DFT results

| compound | symmetry | method | Young's modulus [GPa] |
|---|---|---|---|
| triclinic Al₁₇Gd₁₂Si₃O₄₅N₃ | P1, #1 | r2SCAN | 274 |
| trigonal Ga₁₀Zn₆Ge₉N₂₆ | P3, #143 | r2SCAN | 261 |
| Pt10As3Te17 | P-1 | r2SCAN | 72 |
| CsRbSc4Hf6N12 | P2/m | r2SCAN | 267 |
| orthorhombic Mn₂Hg₂₉Li₄Se₃₂ | Cmm2, #35 | r2SCAN+rVV10 | 33 |
| monoclinic ordered Cu₃PSe₂.₅S₁.₅ | Pm, #6 | r2SCAN | 90 |
| Ca16Hf15TeO48 | P1 | r2SCAN | 229 |
| YHf2Zr10C8O8 | C2/m | r2SCAN | 237 |
| Y8AlSi2O16(AsO4) | P1 | r2SCAN | 142 |
| triclinic Sn₂OHCl₂F₃ | P1, #1 | r2SCAN+rVV10 | 40 |
| triclinic V₇Gd₈O₂₄ | P1̄, #2 | r2SCAN | 214 |
| monoclinic Th₃As₅S | C2/m, #12 | r2SCAN | 136 |